Relaxed structures from a DFT study of interstitial H near the interface of HfO2 on Si(001)

They can include metastable forms and reference structures, such as a clean host or a free molecule. Learned potentials proposed many of the starting structures, and made any amorphous part.

A periodic cell (H5Hf39O90Si104, net moment 1 μB), relaxed in r2SCAN:
238
Lattice="10.8885 0 0 0 10.8885 0 -0.3885 -0.5417 31.6355" pbc="T T T"
O 1.182 4.149 0.246
O 1.335 9.345 0.184
Si 7.641 8.405 0.378
Si 0.164 10.476 0.403
Si 5.354 10.705 0.421
Si 8.045 2.54 0.54
Si 2.388 3.071 0.526
Si 10.867 5.192 0.641
Si 2.396 8.21 0.701
Si 5.681 5.141 0.806
Si 1.219 1.325 1.676
Si 9.322 9.486 1.696
Si 6.548 1.311 1.829
Si 9.28 4.033 1.888
Si 3.919 4.113 1.935
Si 6.669 6.883 1.912
Si 3.92 9.513 1.881
Si 1.131 6.743 1.971
Si 7.993 -0.041 3.134
Si 10.714 2.629 3.142
Si 2.542 0.028 3.169
Si 5.241 2.687 3.229
Si 8.001 5.466 3.239
Si 10.619 8.15 3.197
Si 2.554 5.444 3.297
Si 5.266 8.173 3.264
Si 9.347 1.309 4.533
Si 1.15 9.526 4.514
Si 3.898 1.329 4.594
Si 1.176 4.012 4.553
Si 6.618 4.071 4.559
Si 3.902 6.81 4.626
Si 9.362 6.78 4.622
Si 6.663 9.521 4.573
Si 5.285 -0.023 5.93
Si 10.694 -0.033 5.918
Si 2.538 2.69 5.943
Si 7.996 2.695 5.897
Si 5.263 5.418 5.949
Si 10.738 5.401 5.93
Si 7.99 8.147 5.947
Si 2.509 8.175 5.921
Si 1.168 1.33 7.281
Si 6.636 1.344 7.293
Si 3.898 4.056 7.312
Si 9.355 4.052 7.27
Si 1.19 6.778 7.304
Si 6.628 6.789 7.294
Si 3.903 9.508 7.274
Si 9.35 9.5 7.309
Si 2.545 -0.021 8.624
Si 10.711 2.702 8.64
Si 8.005 5.425 8.622
Si 5.25 8.139 8.641
Si 7.986 -0.025 8.669
Si 5.272 2.695 8.665
Si 2.549 5.423 8.682
Si 10.707 8.133 8.666
Si 3.882 1.325 10.011
Si 9.363 1.35 10.01
Si 1.175 4.046 10.033
Si 6.654 4.085 9.988
Si 3.93 6.779 10.037
Si 9.349 6.757 10.026
Si 1.209 9.503 9.994
Si 6.597 9.493 10.019
Si -0.134 -0.006 11.342
Si 8.018 2.748 11.348
Si 5.223 -0.034 11.382
Si 2.538 2.68 11.397
Si 5.3 5.402 11.383
Si 10.718 5.411 11.407
Si 7.94 8.092 11.363
Si 2.56 8.152 11.37
Si 6.581 1.427 12.63
Si 9.351 9.496 12.59
Si 3.933 4.035 12.731
Si 1.239 6.77 12.73
Si 1.191 1.326 12.798
Si 9.363 4.059 12.798
Si 6.62 6.732 12.812
Si 3.881 9.486 12.793
Si 7.986 0.046 13.815
Si 10.686 8.149 13.963
Si 5.27 2.696 14.137
Si 2.644 5.415 14.104
Si 5.217 8.086 14.15
Si 2.541 -0.029 14.197
Si -0.128 2.728 14.176
Si 7.995 5.371 14.21
Si 6.683 9.594 15.16
Si 9.239 1.321 15.31
Si 9.469 6.765 15.419
Si 1.119 9.419 15.434
Si 1.312 4.092 15.527
Si 3.963 1.303 15.571
Si 6.595 4.023 15.613
Si 3.922 6.725 15.649
Si 8.114 8.342 16.44
Si 10.328 10.602 16.565
Si 0.339 5.866 16.729
Si 1.983 7.621 16.669
Si 5.554 -0.016 16.758
Si 7.682 2.293 16.797
Si 2.914 2.961 16.9
Si 5.145 5.204 17.114
O 9.18 9.485 17.207
O 6.636 1.107 17.338
O 6.979 7.649 17.335
O 4.032 4.018 17.58
O 10.59 0.426 18.028
H 8.381 2.839 17.986
O 5.005 9.888 17.97
H 2.163 8.056 18.072
O -0.013 5.417 18.24
O 2.354 2.319 18.296
O 5.737 5.755 18.542
Hf 5.977 7.997 19.043
Hf 9.231 10.228 19.315
O 7.72 8.98 19.413
Hf 0.997 1.396 19.47
O 1.674 10.292 19.546
O 3.91 7.885 19.584
Hf 3.679 9.996 19.709
O 10.576 2.838 19.792
O 8.088 0.896 19.889
O 4.333 1.058 19.938
O 8.579 6.147 19.853
O 5.978 3.011 20.035
Hf 10.118 4.857 19.982
Hf 3.945 3.165 20.211
O 10.117 8.741 20.311
O 2.486 4.556 20.492
Hf 6.832 4.952 20.45
O 5.492 9.722 20.627
O 8.507 3.774 20.667
O 10.489 0.376 20.79
Hf 6.25 0.891 20.78
O 6.52 7.125 20.754
O 2.091 1.968 21.076
O 4.82 5.057 21.061
Hf 3.342 6.614 21.145
Hf 8.386 7.847 21.177
Hf 9.212 2.007 21.391
Hf 0.863 9.58 21.483
O 0.355 5.278 21.555
O 1.527 7.646 21.586
O 2.955 10.067 21.639
O 7.628 9.899 21.892
O 7.31 1.94 22.191
O 4.057 2.877 22.247
Hf 1.671 3.81 22.294
O 4.424 7.668 22.337
O 9.149 6.351 22.421
O 6.908 4.94 22.502
O -0.217 2.827 22.565
O 5.249 0.466 22.65
Hf 3.204 0.865 22.75
Hf 5.705 9.111 22.762
O 3.045 5.435 22.943
O 10.196 8.741 22.862
Hf 0.172 6.769 23.009
Hf 5.025 4.528 23.232
O 1.084 -0.241 23.266
O 7.425 7.964 23.251
O 9.23 0.772 23.402
O 2.049 2.26 23.689
Hf 8.629 9.758 23.722
Hf 7.847 6.009 24.022
Hf 0.216 1.483 24.095
Hf 6.789 1.487 24.103
O 0.878 5.046 24.071
O 5.995 3.249 24.424
O 1.654 7.732 24.354
O 6.68 10.353 24.44
O 3.315 -0.257 24.496
O 5.741 5.992 24.521
O 9.948 6.662 24.846
O 4.979 8.58 24.766
Hf 2.633 5.997 24.965
O 3.678 4.243 25.098
O 8.564 4.423 25.216
Hf 1.669 9.58 25.271
O 0.264 2.866 25.544
O 5.138 1.33 25.597
O 8.87 9.62 25.712
O 0.737 0.405 25.8
O 8.008 1.516 25.768
Hf 10.536 4.812 25.777
O 7.666 7.04 25.85
Hf 4.795 10.267 25.902
Hf 5.692 7.248 26.113
Hf 4.405 2.995 26.41
O 3.685 6.816 26.514
O 1.432 5.666 26.565
Hf 9.42 7.775 26.578
O 0.358 8.716 26.733
Hf 7.817 3.292 26.847
O 3.064 9.484 26.791
O 5.958 4.197 26.911
O 6.238 9.189 27.061
Hf 8.025 -0.131 27.319
O 2.523 2.705 27.341
Hf 0.496 1.833 27.363
O 9.793 3.387 27.36
O 9.908 5.997 27.517
O 4.508 0.322 27.943
O 9.832 0.504 27.87
O 7.104 1.705 28.019
Hf 2.371 6.676 28.149
O 6.14 6.72 28.133
O 8.909 8.904 28.22
O 1.45 0.225 28.551
O 7.854 4.32 28.745
Hf -0.053 9.723 28.684
O 4.738 2.953 28.752
O 3.708 5.307 28.76
Hf 3.136 9.938 28.816
Hf 5.888 4.872 28.902
Hf 10.11 4.632 29.024
O 1.653 8.466 29.009
O 0.547 2.978 29.096
O 6.943 -0.44 29.195
Hf 2.523 3.623 29.16
O 1.22 5.37 29.186
O 4.379 8.427 29.235
Hf 6.366 8.479 29.182
Hf 5.648 1.172 29.282
O 7.489 7.352 30.497
O 10.234 10.216 30.513
O 4.421 -0.037 30.641
O 2.786 2.426 30.742
H 6.949 2.484 30.908
O 5.469 4.728 30.85
O 9.778 5.143 30.91
H 2.657 6.997 31.175
H 8.643 1.039 31.594
O 6.083 9.024 31.555

A periodic cell (H5Hf39O90Si104, charge +1), relaxed in r2SCAN:
238
Lattice="10.8885 0 0 0 10.8885 0 -0.3885 -0.5417 31.6355" pbc="T T T"
O 1.393 9.372 0.148
O 6.544 9.69 0.103
O 1.182 4.149 0.289
Si 7.636 8.442 0.415
Si 0.21 10.484 0.382
Si 5.3 10.73 0.403
Si 2.413 3.094 0.544
Si 7.473 3.322 0.644
Si 10.862 5.197 0.639
Si 5.814 5.064 0.688
Si 2.426 8.219 0.681
Si 6.296 1.609 1.648
Si 1.253 1.326 1.673
Si 9.413 9.429 1.691
Si 9.306 4.049 1.947
Si 3.981 4.157 1.919
Si 6.71 6.835 1.906
Si 3.931 9.511 1.898
Si 1.158 6.749 1.954
H 7.478 0.745 2.272
Si 10.744 2.613 3.139
Si 2.555 0.029 3.183
Si 5.286 8.134 3.238
Si 10.682 8.134 3.233
Si 5.196 2.751 3.341
Si 2.593 5.465 3.277
Si 8.058 5.501 3.304
Si 8.255 10.664 3.321
Si 1.206 4.026 4.535
Si 1.186 9.531 4.545
Si 3.882 1.324 4.634
Si 9.426 1.341 4.608
Si 6.66 4.103 4.607
Si 3.922 6.816 4.641
Si 6.649 9.492 4.582
Si 9.403 6.809 4.673
Si 5.303 -0.014 5.945
Si 8.015 2.702 5.937
Si 10.776 5.402 5.944
Si 2.54 8.178 5.945
Si 10.745 -0.039 5.973
Si 2.54 2.707 5.965
Si 5.281 5.434 5.98
Si 8.015 8.163 5.983
Si 1.195 1.347 7.323
Si 6.655 1.344 7.317
Si 3.912 4.065 7.331
Si 9.389 4.061 7.29
Si 1.216 6.782 7.324
Si 6.645 6.802 7.322
Si 3.928 9.513 7.295
Si 9.368 9.515 7.345
Si 2.573 -0.014 8.646
Si 8.03 5.434 8.636
Si 8.002 -0.016 8.7
Si 5.285 2.7 8.678
Si 10.727 2.71 8.671
Si 2.568 5.429 8.704
Si 5.27 8.149 8.667
Si 10.726 8.134 8.684
Si 3.902 1.333 10.032
Si 9.376 1.361 10.034
Si 6.67 4.091 9.994
Si 9.366 6.763 10.044
Si 1.227 9.51 10.005
Si 6.613 9.501 10.043
Si 1.192 4.055 10.055
Si 3.946 6.787 10.055
Si -0.118 -0.001 11.353
Si 5.237 -0.028 11.4
Si 2.553 2.685 11.413
Si 8.027 2.758 11.362
Si 5.316 5.406 11.393
Si 10.731 5.417 11.423
Si 7.955 8.095 11.379
Si 2.573 8.158 11.383
Si 6.591 1.436 12.641
Si 9.365 9.502 12.599
Si 3.948 4.042 12.74
Si 1.251 6.777 12.74
Si 1.203 1.331 12.809
Si 9.373 4.066 12.809
Si 6.632 6.735 12.823
Si 3.891 9.492 12.805
Si 7.996 0.052 13.819
Si 10.696 8.154 13.969
Si 5.279 2.701 14.147
Si 2.655 5.42 14.109
Si 2.55 -0.025 14.205
Si -0.12 2.731 14.182
Si 8.002 5.373 14.219
Si 5.225 8.089 14.155
Si 6.689 9.6 15.157
Si 9.244 1.327 15.312
Si 9.476 6.77 15.419
Si 1.127 9.423 15.439
Si 1.319 4.096 15.525
Si 3.969 1.309 15.575
Si 6.602 4.025 15.62
Si 3.928 6.73 15.653
Si 8.115 8.343 16.436
Si 10.329 10.603 16.558
Si 0.344 5.87 16.723
Si 1.987 7.624 16.671
Si 5.557 -0.014 16.755
Si 7.686 2.293 16.803
Si 2.915 2.965 16.901
Si 5.147 5.205 17.11
O 9.182 9.486 17.197
O 6.64 1.107 17.339
O 6.974 7.647 17.32
O 4.034 4.021 17.581
O 10.584 0.431 18.019
H 8.386 2.839 17.992
O 5 9.887 17.959
H 2.159 8.058 18.075
O -0.012 5.415 18.229
O 2.358 2.326 18.3
O 5.739 5.757 18.536
Hf 5.97 7.998 19.029
Hf 9.223 10.228 19.3
O 7.713 8.979 19.395
Hf 0.987 1.392 19.457
O 1.662 10.288 19.531
O 3.901 7.88 19.566
Hf 3.664 9.989 19.693
O 10.569 2.836 19.784
O 8.567 6.148 19.83
O 8.078 0.896 19.871
O 4.316 1.052 19.924
O 5.963 3.007 20.009
Hf 10.103 4.856 19.962
Hf 3.929 3.161 20.18
O 10.113 8.736 20.286
Hf 6.819 4.953 20.425
O 2.47 4.546 20.473
O 8.492 3.772 20.641
O 5.481 9.719 20.608
O 6.511 7.131 20.745
O 10.478 0.372 20.78
Hf 6.237 0.895 20.753
O 4.805 5.051 21.036
O 2.076 1.957 21.067
Hf 3.325 6.606 21.119
Hf 8.384 7.844 21.157
Hf 9.199 2.007 21.369
O 0.341 5.27 21.534
Hf 0.849 9.57 21.465
O 1.511 7.637 21.569
O 2.939 10.065 21.626
O 7.621 9.891 21.872
O 7.296 1.943 22.162
O 4.046 2.867 22.223
Hf 1.651 3.797 22.269
O 4.406 7.66 22.313
O 9.13 6.335 22.4
O 6.891 4.938 22.477
O 5.243 0.461 22.632
O -0.234 2.817 22.556
Hf 3.2 0.867 22.724
Hf 5.695 9.098 22.722
O 10.166 8.722 22.829
O 3.028 5.423 22.917
Hf 0.151 6.758 22.984
Hf 5.012 4.512 23.199
O 7.411 7.957 23.236
O 1.051 -0.271 23.266
O 9.203 0.772 23.391
O 2.032 2.245 23.673
Hf 8.614 9.752 23.7
O 0.854 5.03 24.046
Hf 7.826 6.004 23.994
Hf 0.202 1.466 24.078
Hf 6.784 1.485 24.069
O 1.625 7.719 24.339
O 6.004 3.25 24.392
O 6.671 10.352 24.426
O 3.29 -0.259 24.479
O 5.71 5.985 24.493
O 4.959 8.586 24.727
O 9.925 6.647 24.826
Hf 2.609 5.978 24.922
O 3.654 4.221 25.068
O 8.535 4.414 25.197
Hf 1.657 9.571 25.247
O 0.241 2.846 25.537
O 5.115 1.338 25.554
Hf 10.503 4.788 25.747
O 8.876 9.612 25.693
O 0.721 0.387 25.795
O 7.993 1.509 25.755
O 7.639 7.036 25.826
Hf 4.789 10.274 25.858
Hf 5.657 7.247 26.061
Hf 4.362 2.982 26.385
O 1.397 5.632 26.523
O 3.646 6.819 26.469
Hf 9.398 7.76 26.55
O 0.348 8.687 26.744
Hf 7.778 3.29 26.821
O 3.066 9.465 26.767
O 5.911 4.179 26.884
O 6.244 9.207 27.017
Hf 8.007 -0.126 27.277
O 2.501 2.682 27.34
Hf 0.472 1.814 27.352
O 9.754 3.366 27.351
O 9.886 5.979 27.498
O 4.484 0.334 27.904
O 9.817 0.477 27.864
O 7.075 1.705 27.992
Hf 2.292 6.645 28.077
O 6.114 6.727 28.08
O 8.872 8.876 28.206
O 1.434 0.199 28.547
O 3.649 5.286 28.648
O 7.802 4.33 28.731
Hf -0.069 9.702 28.668
O 4.724 2.958 28.791
Hf 3.132 9.905 28.775
Hf 5.832 4.893 28.856
Hf 10.071 4.612 29.003
O 1.666 8.44 28.993
O 0.52 2.963 29.089
Hf 2.494 3.617 29.145
Hf 6.428 8.483 29.101
O 6.939 -0.43 29.178
Hf 5.618 1.159 29.242
O 1.179 5.356 29.177
O 4.466 8.504 29.28
O 7.468 7.429 30.527
O 10.212 10.206 30.515
O 4.387 -0.025 30.627
H 7.337 2.42 30.826
O 2.782 2.451 30.752
O 5.311 4.965 30.78
O 9.751 5.104 30.91
H 2.709 6.995 31.177

A periodic cell (H5Hf39O90Si104, charge +1), relaxed in r2SCAN:
238
Lattice="10.8885 0 0 0 10.8885 0 -0.3885 -0.5417 31.6355" pbc="T T T"
O 1.29 9.329 0.219
O 1.186 4.147 0.285
Si 0.444 10.69 0.261
Si 7.56 8.352 0.373
Si 5.349 10.728 0.429
Si 2.445 3.132 0.541
Si 10.856 5.186 0.641
Si 7.446 3.163 0.747
Si 5.837 4.964 0.716
Si 2.401 8.208 0.715
H 9.972 10.404 1.138
Si 1.331 1.391 1.742
Si 6.514 1.336 1.862
Si 9.295 4.029 1.926
Si 6.668 6.783 1.924
Si 9.111 9.321 1.9
Si 3.928 9.507 1.889
Si 3.987 4.137 1.951
Si 1.132 6.733 1.971
Si 2.569 0.003 3.215
Si 7.915 -0.019 3.215
Si 10.7 2.606 3.161
Si 5.207 2.665 3.301
Si 2.57 5.442 3.296
Si 8.046 5.465 3.31
Si 5.254 8.118 3.252
Si 10.654 8.122 3.253
Si 9.344 1.294 4.57
Si 1.178 4.009 4.552
Si 6.618 4.065 4.594
Si 1.149 9.535 4.556
Si 6.601 9.493 4.603
Si 3.873 1.326 4.661
Si 3.89 6.802 4.651
Si 9.364 6.791 4.689
Si 7.993 2.689 5.928
Si 5.256 -0.039 5.976
Si 10.684 -0.037 5.959
Si 2.511 2.695 5.98
Si 5.257 5.415 5.974
Si 10.746 5.39 5.957
Si 2.505 8.168 5.951
Si 7.972 8.161 5.981
Si 1.15 1.332 7.318
Si 6.631 1.331 7.317
Si 9.354 4.046 7.295
Si 3.89 4.055 7.336
Si 1.189 6.77 7.332
Si 6.617 6.788 7.32
Si 3.881 9.5 7.317
Si 9.337 9.501 7.345
Si 8 5.424 8.639
Si 2.528 -0.022 8.655
Si 7.978 -0.026 8.702
Si 5.264 2.688 8.682
Si 10.698 2.701 8.673
Si 2.547 5.42 8.71
Si 5.241 8.134 8.67
Si 10.697 8.125 8.687
Si 3.874 1.323 10.032
Si 9.351 1.351 10.039
Si 6.646 4.081 10
Si 9.34 6.753 10.046
Si 1.195 9.499 10.016
Si 6.587 9.49 10.043
Si 1.168 4.045 10.056
Si 3.923 6.776 10.063
Si 5.214 -0.035 11.4
Si 10.745 -0.007 11.362
Si 2.532 2.679 11.416
Si 8.006 2.751 11.367
Si 5.295 5.398 11.4
Si 10.71 5.41 11.425
Si 7.932 8.088 11.381
Si 2.551 8.152 11.388
Si 6.568 1.429 12.643
Si 9.341 9.495 12.604
Si 3.926 4.035 12.745
Si 1.231 6.77 12.744
Si 1.184 1.325 12.813
Si 9.355 4.06 12.813
Si 6.613 6.729 12.828
Si 3.872 9.486 12.809
Si 7.977 0.049 13.822
Si 10.679 8.15 13.973
Si 5.262 2.697 14.149
Si 2.639 5.417 14.114
Si 2.535 -0.028 14.209
Si -0.135 2.728 14.186
Si 7.987 5.371 14.223
Si 5.209 8.086 14.16
Si 6.675 9.596 15.162
Si 9.229 1.324 15.314
Si 9.462 6.766 15.424
Si 1.113 9.419 15.441
Si 1.305 4.093 15.531
Si 3.956 1.305 15.58
Si 6.589 4.022 15.622
Si 3.914 6.727 15.658
Si 8.107 8.343 16.44
Si 10.32 10.603 16.56
Si 0.333 5.869 16.726
Si 1.975 7.623 16.675
Si 5.549 -0.013 16.758
Si 7.676 2.293 16.806
Si 2.909 2.967 16.904
Si 5.14 5.206 17.115
O 9.173 9.488 17.203
O 6.63 1.107 17.345
O 6.968 7.649 17.329
O 4.028 4.02 17.591
O 10.58 0.433 18.021
H 8.377 2.84 17.993
O 4.996 9.888 17.965
H 2.146 8.055 18.079
O -0.018 5.418 18.236
O 2.356 2.329 18.306
O 5.735 5.758 18.541
Hf 5.968 8.003 19.035
Hf 9.22 10.232 19.304
O 7.711 8.983 19.403
Hf 0.983 1.397 19.458
O 1.662 10.293 19.533
O 3.901 7.888 19.571
Hf 3.666 9.996 19.695
O 10.566 2.841 19.785
O 8.566 6.153 19.837
O 8.078 0.901 19.879
O 4.314 1.06 19.932
O 5.964 3.013 20.013
Hf 10.103 4.861 19.969
Hf 3.928 3.17 20.173
O 10.112 8.742 20.291
Hf 6.82 4.959 20.429
O 2.473 4.558 20.474
O 8.492 3.777 20.646
O 5.482 9.728 20.613
O 10.479 0.378 20.784
Hf 6.237 0.907 20.758
O 6.511 7.136 20.753
O 4.808 5.061 21.039
O 2.077 1.968 21.065
Hf 3.327 6.614 21.121
Hf 8.384 7.849 21.163
Hf 9.201 2.014 21.373
O 0.346 5.276 21.54
Hf 0.851 9.577 21.463
O 1.512 7.645 21.566
O 2.941 10.071 21.627
O 7.624 9.894 21.88
O 7.3 1.951 22.172
O 4.046 2.881 22.219
Hf 1.66 3.807 22.271
O 4.407 7.669 22.319
O 9.136 6.342 22.406
O 6.894 4.938 22.483
O 5.249 0.473 22.633
O -0.228 2.827 22.555
Hf 3.208 0.878 22.716
Hf 5.699 9.103 22.728
O 10.173 8.732 22.836
O 3.031 5.436 22.919
Hf 0.159 6.767 22.986
Hf 5.01 4.526 23.2
O 7.416 7.962 23.245
O 1.062 -0.263 23.267
O 9.211 0.777 23.396
O 2.042 2.252 23.671
Hf 8.619 9.758 23.704
Hf 7.831 6.005 23.998
Hf 0.209 1.479 24.075
Hf 6.785 1.493 24.079
O 0.865 5.046 24.053
O 1.64 7.733 24.331
O 5.979 3.25 24.404
O 6.669 10.359 24.43
O 3.317 -0.256 24.466
O 5.724 5.989 24.5
O 4.975 8.579 24.738
O 9.939 6.663 24.831
Hf 2.618 5.998 24.931
O 3.662 4.244 25.067
O 8.552 4.42 25.202
Hf 1.676 9.593 25.217
O 0.253 2.865 25.525
O 5.13 1.335 25.571
O 8.862 9.615 25.7
O 0.747 0.407 25.786
O 7.993 1.517 25.762
Hf 10.521 4.809 25.753
O 7.652 7.03 25.839
Hf 4.811 10.271 25.861
Hf 5.674 7.245 26.079
Hf 4.399 3.003 26.369
O 1.416 5.659 26.538
O 3.665 6.825 26.482
Hf 9.401 7.765 26.551
O 0.357 8.716 26.714
Hf 7.81 3.294 26.836
O 3.075 9.481 26.758
O 5.948 4.192 26.891
O 6.244 9.194 27.042
Hf 8.024 -0.123 27.298
Hf 0.502 1.842 27.337
O 2.529 2.707 27.323
O 9.788 3.39 27.35
O 9.903 5.999 27.506
O 9.841 0.505 27.831
O 4.524 0.328 27.918
O 7.119 1.71 28.022
Hf 2.336 6.665 28.101
O 6.125 6.73 28.104
O 8.928 8.905 28.213
O 1.469 0.229 28.511
Hf -0.031 9.718 28.589
O 7.837 4.331 28.739
O 3.686 5.302 28.682
O 4.746 2.958 28.773
Hf 3.147 9.933 28.752
Hf 5.869 4.888 28.874
Hf 10.103 4.629 29.008
O 1.661 8.469 28.993
O 0.552 2.978 29.082
Hf 2.527 3.627 29.135
Hf 6.377 8.484 29.142
O 6.956 -0.443 29.186
O 1.211 5.371 29.181
Hf 5.651 1.171 29.262
O 4.408 8.468 29.253
O 7.478 7.359 30.497
O 10.321 10.339 30.463
O 4.443 0 30.658
O 2.799 2.46 30.747
O 5.379 4.87 30.804
H 7.279 2.277 30.909
O 9.768 5.116 30.91
H 2.644 7.015 31.173
O 6.068 9.024 31.605

A periodic cell (H5Hf39O90Si104, charge +1), relaxed in r2SCAN:
238
Lattice="10.8885 0 0 0 10.8885 0 -0.3885 -0.5417 31.6355" pbc="T T T"
O 1.377 9.34 0.136
O 1.211 4.13 0.285
Si 7.66 8.365 0.354
Si 0.195 10.455 0.362
Si 5.421 10.734 0.436
Si 2.444 3.069 0.511
Si 0.004 5.184 0.634
Si 7.489 3.173 0.72
Si 5.86 4.958 0.7
Si 2.442 8.212 0.66
Si 1.298 1.29 1.622
Si 9.374 9.42 1.65
Si 6.587 1.351 1.857
Si 9.325 4.023 1.922
Si 4.012 4.09 1.913
Si 1.181 6.74 1.941
Si 6.72 6.782 1.879
Si 3.972 9.501 1.855
Si 8.029 10.791 3.046
Si 10.823 2.619 3.068
Si 2.586 0.005 3.154
Si 5.306 8.117 3.212
Si 10.667 8.132 3.186
Si 5.245 2.651 3.29
Si 2.62 5.437 3.251
Si 8.078 5.473 3.294
Si 9.607 1.072 4.309
Si 1.23 4.014 4.525
Si 1.196 9.508 4.503
Si 6.689 9.498 4.526
Si 3.89 1.312 4.619
Si 6.582 4.135 4.568
Si 3.914 6.823 4.611
Si 9.406 6.808 4.648
H 8.621 2.088 5.041
Si 5.301 -0.05 5.903
Si 10.784 5.406 5.911
Si 2.535 8.17 5.923
Si 8.006 8.161 5.944
Si 10.762 -0.078 5.962
Si 2.552 2.696 5.951
Si 5.244 5.461 5.972
Si 7.803 2.912 6.142
Si 1.189 1.349 7.297
Si 6.598 1.298 7.344
Si 3.904 4.064 7.323
Si 9.419 4.109 7.323
Si 1.215 6.778 7.31
Si 6.642 6.811 7.3
Si 3.923 9.505 7.278
Si 9.351 9.498 7.324
Si 2.562 -0.018 8.626
Si 8.012 5.458 8.646
Si 8.006 -0.026 8.697
Si 5.258 2.701 8.692
Si 10.727 2.697 8.669
Si 2.56 5.426 8.697
Si 5.262 8.146 8.655
Si 10.72 8.132 8.669
Si 3.877 1.325 10.032
Si 9.369 1.357 10.032
Si 6.665 4.089 9.992
Si 3.941 6.783 10.046
Si 9.363 6.776 10.048
Si 1.221 9.507 9.993
Si 6.603 9.496 10.036
Si 1.186 4.054 10.05
Si -0.122 -0.005 11.346
Si 5.228 -0.029 11.393
Si 2.54 2.685 11.414
Si 8.022 2.756 11.358
Si 5.308 5.405 11.389
Si 10.723 5.416 11.419
Si 7.945 8.1 11.38
Si 2.567 8.156 11.372
Si 6.581 1.436 12.634
Si 9.358 9.505 12.597
Si 3.94 4.041 12.736
Si 1.245 6.778 12.733
Si 1.192 1.328 12.807
Si 9.366 4.066 12.805
Si 6.624 6.734 12.82
Si 3.882 9.49 12.797
Si 7.988 0.055 13.814
Si 10.69 8.153 13.964
Si 5.272 2.702 14.141
Si 2.647 5.422 14.103
Si 2.543 -0.027 14.2
Si -0.129 2.731 14.178
Si 7.995 5.373 14.215
Si 5.216 8.089 14.15
Si 6.681 9.601 15.152
Si 9.234 1.328 15.309
Si 9.468 6.771 15.415
Si 1.12 9.423 15.435
Si 1.311 4.097 15.518
Si 3.962 1.309 15.567
Si 6.594 4.026 15.615
Si 3.92 6.731 15.648
Si 8.106 8.343 16.433
Si 10.321 10.603 16.554
Si 5.549 -0.012 16.75
Si 0.336 5.87 16.718
Si 1.979 7.624 16.666
Si 7.678 2.296 16.801
Si 2.907 2.965 16.892
Si 5.138 5.207 17.106
O 9.175 9.486 17.19
O 6.632 1.109 17.331
O 6.963 7.649 17.314
O 4.025 4.022 17.567
O 4.991 9.889 17.95
O 10.576 0.432 18.012
H 8.378 2.841 17.989
H 2.153 8.056 18.07
O -0.02 5.414 18.223
O 2.346 2.322 18.284
O 5.729 5.759 18.53
Hf 5.963 7.999 19.029
Hf 9.216 10.231 19.297
O 7.707 8.981 19.389
Hf 0.982 1.396 19.454
O 1.656 10.29 19.523
O 3.895 7.883 19.559
Hf 3.659 9.994 19.689
O 10.561 2.837 19.773
O 8.56 6.149 19.824
O 8.072 0.899 19.867
O 4.314 1.055 19.918
O 5.961 3.011 20.005
Hf 10.096 4.857 19.96
Hf 3.929 3.164 20.185
O 10.106 8.738 20.28
Hf 6.816 4.953 20.428
O 2.467 4.55 20.466
O 8.488 3.774 20.643
O 5.475 9.719 20.601
O 6.506 7.131 20.742
O 10.473 0.374 20.773
Hf 6.233 0.892 20.753
O 4.801 5.055 21.035
O 2.074 1.962 21.059
Hf 3.319 6.608 21.115
Hf 8.378 7.847 21.155
Hf 9.194 2.008 21.368
O 0.337 5.274 21.528
Hf 0.843 9.572 21.458
O 1.506 7.64 21.558
O 2.934 10.068 21.619
O 7.614 9.895 21.866
O 7.29 1.944 22.162
O 4.043 2.871 22.222
Hf 1.649 3.803 22.267
O 4.4 7.664 22.308
O 9.125 6.339 22.393
O -0.236 2.822 22.546
O 6.887 4.936 22.477
O 5.236 0.461 22.626
Hf 3.194 0.867 22.723
Hf 5.689 9.1 22.724
O 10.162 8.728 22.822
O 3.023 5.429 22.911
Hf 0.146 6.761 22.979
Hf 5.005 4.522 23.202
O 7.408 7.963 23.233
O 1.051 -0.267 23.259
O 9.204 0.773 23.38
O 2.028 2.25 23.665
Hf 8.609 9.756 23.696
O 0.852 5.037 24.039
Hf 7.822 6.007 23.994
Hf 0.197 1.473 24.071
Hf 6.778 1.49 24.072
O 1.623 7.725 24.324
O 5.982 3.25 24.396
O 6.663 10.356 24.421
O 3.292 -0.256 24.472
O 5.711 5.992 24.489
O 4.959 8.584 24.727
O 9.921 6.655 24.818
Hf 2.607 5.987 24.921
O 3.653 4.236 25.065
O 8.537 4.416 25.187
Hf 1.649 9.578 25.229
O 0.237 2.855 25.523
O 5.122 1.336 25.565
O 7.992 1.517 25.745
Hf 10.503 4.798 25.741
O 8.861 9.614 25.685
O 0.722 0.397 25.783
O 7.637 7.032 25.83
Hf 4.793 10.273 25.856
Hf 5.659 7.249 26.072
Hf 4.38 2.995 26.378
O 1.398 5.64 26.52
O 3.645 6.823 26.47
Hf 9.395 7.766 26.546
O 0.343 8.701 26.716
Hf 7.786 3.296 26.82
O 3.059 9.469 26.754
O 5.929 4.203 26.874
O 6.226 9.199 27.026
Hf 8.007 -0.121 27.28
Hf 0.475 1.826 27.34
O 2.501 2.694 27.316
O 9.763 3.378 27.341
O 9.888 5.988 27.491
O 9.818 0.49 27.848
O 4.487 0.329 27.912
O 7.096 1.715 27.994
Hf 2.296 6.65 28.081
O 6.089 6.743 28.095
O 8.885 8.89 28.197
O 1.432 0.214 28.534
Hf -0.074 9.711 28.649
O 4.724 2.962 28.736
O 7.816 4.337 28.724
O 3.658 5.302 28.674
Hf 3.115 9.915 28.739
Hf 5.845 4.896 28.855
Hf 10.072 4.618 28.998
O 1.65 8.446 28.971
O 0.525 2.97 29.079
Hf 2.502 3.622 29.124
Hf 6.395 8.493 29.138
O 6.946 -0.428 29.159
Hf 5.627 1.171 29.244
O 1.181 5.36 29.167
O 4.429 8.524 29.296
O 7.486 7.342 30.467
O 10.219 10.21 30.495
O 4.514 0.051 30.698
O 2.801 2.442 30.714
O 5.371 4.846 30.786
H 7.337 2.276 30.892
O 9.773 5.094 30.911
H 2.707 6.982 31.149
O 6.156 9.048 31.614
